Calculated properties

Task: estimate the RPBE result for the polar-face nitrided SiO$_{2}$/4H-SiC interface with a C adatom dangling bond over a second-layer C, backed by three Si (0.5 Å into the amorphous SiO2 from interface 1, the Si face, (0001), of 4H-SiC against nitrided SiO2, total charge 0, reaction: C-H → bare C + H in a nearby bond) (remark: one path at one site in one model; more than one step, with one saddle converged; a lower spin state wasn't relaxed; the same calculation in HSE06 missed its lab check).
Answer: activation barrier in the forward direction 5.06 eV